First-principles data

formula, symmetry, system, method, remark, energy of substitution [eV]
TiSi2O6, "C222, No. 21", "point defect Bi_{Ti}, 1/4 substitution", MACE-MPA-0 (machine-learned potential), -, 7.4
In2GaSbAs2, "P3m1, No. 156", "point defect Sn_{As} (next to 3 Ga and 1 In), 1/8 substitution", PET-OMAD-S (machine-learned potential), -, 0.6
ZrSeTe, "P-3m1, No. 164", "point defect Cl_{Se}, 1/8 substitution", PBE+D3(BJ), -, -0.5
rock-salt magnesium oxide, -, "point defect Cu_{Mg}, 1/16 substitution", r²SCAN, -, 5.2
InGaP2, Pm, "Sn substituting for P (site 4 of 6), 1 in 12", PBEsol, -, 1.8
CaCuH3, "Pm-3m, No. 221", "point defect Ga_{Cu}, 1/8 substitution", PBEsol, -, 2.0
rutile-type iridium oxide, -, "point defect P_{O}, 1/16 substitution", LDA, doubtful: it includes the strain energy of another functional's geometry, 3.2
B1 silver chloride, -, "point defect Au_{Ag}, 1/16 substitution", PBE, doubtful: it includes the strain energy of another functional's geometry, 1.3
Ga2NP, P3m1, "C substituting for P, 1 in 9", PBEsol, -, 1.1
fluorite-type CoSi2, Fm-3m, "In substituting for Si, 1 in 16", PET-OMat-S (machine-learned potential), -, 1.9
LiFeP, "P4/nmm, No. 129", "point defect Mn_{Fe}, 1/8 substitution", SCAN, doubtful: it includes the strain energy of another functional's geometry, -0.6
rock-salt TiC, Fm-3m, "Sc substituting for Ti, 1 in 16", PET-OMat-S (machine-learned potential), -, 1.2
Li11Mg, "P-6m2, No. 187", "point defect Cd_{Li} (site 4 of 6), 1/44 substitution", r²SCAN, doubtful: it includes the strain energy of another functional's geometry, -0.6
NbCo2, "Fd-3m, No. 227", "point defect Au_{Co}, 1/16 substitution", PBEsol, -, 1.0
HfTa3C4, Pm-3m, "B substituting for C (next to 2 Hf and 4 Ta), 1 in 16", PET-MAD-S 1.6 (machine-learned potential), -, 0.3
GaAlO3, -, "Sn substituting for Ga in a sheet, 1 in 7", PBEsol, -, 2.9
YSc4InN6, "Cm, No. 8", "point defect Sn_{Sc} (site 3 of 4), 1/8 substitution", r²SCAN, -, 5.7
Si4GeC3, "P-43m, No. 215", "point defect P_{Ge}, 1/4 substitution", PET-OMat-S (machine-learned potential), -, -2.0
In2PO5, "P-1, No. 2", "point defect N_{O} (site 3 of 5), 1/20 substitution", SevenNet-l3i5 (machine-learned potential), -, 3.5
Li2MgSi, P-43m, "Zn substituting for Li (site 1 of 3), 1 in 16", PET-OMat-S (machine-learned potential), -, 0.7
ordered MoS0.5Se1.5, "P3m1, No. 156", "point defect Sb_{Se} (site 2 of 3), 1/12 substitution", rev-vdW-DF2, -, 1.8
PbSi5, "P3m1, No. 156", "point defect Al_{Pb}, 1/4 substitution", PBE, -, -1.2
ordered Ga0.375Al0.625P, "P3m1, No. 156", "point defect S_{P} (next to 2 Al and 2 Ga), 1/16 substitution", PBE+D3, doubtful: it includes the strain energy of another functional's geometry, 0.2
NbW2S4Se2, "Cm, No. 8", "point defect Br_{S} (site 3 of 4), 1/12 substitution", PET-MAD-S 1.6 (machine-learned potential), doubtful: it includes the strain energy of another functional's geometry, 0.7
TaWSi4, "Cmmm, No. 65", "point defect Ti_{Ta}, 1/6 substitution", PET-OMAD-S (machine-learned potential), -, -0.1
InGa3Sb4, P-43m, "Sn substituting for Ga, 1 in 12", SCAN, doubtful: it includes the strain energy of another functional's geometry, 0.8
NaAlSi, Cmme, "Sn substituting for Si, under -1% of biaxial strain in the (110) plane, 1 in 8", rSCAN, doubtful: it includes the strain energy of another functional's geometry, 0.2
Hf2NbTi5Si8, "Pmm2, No. 25", "point defect Y_{Hf} (site 1 of 2), 1/4 substitution", PBEsol, -, 0.1
MnCoB4, "Pmm2, No. 25", "point defect Ga_{Co}, 1/4 substitution", PBE, doubtful: it includes the strain energy of another functional's geometry, 3.3
Sr2TiTaO6, "P4/mmm, No. 123", "point defect Na_{Sr}, 1/8 substitution", SevenNet-l3i5 (machine-learned potential), -, 1.3
ordered Ta0.5Nb0.5Co2, "F-43m, No. 216", "point defect Fe_{Co}, 1/16 substitution", SevenNet-l3i5 (machine-learned potential), -, 0.0
ordered Hf0.5Ti0.5O2, "Pmn2_1, No. 31", "point defect Sc_{Ti}, 1/4 substitution", PBEsol, -, 2.1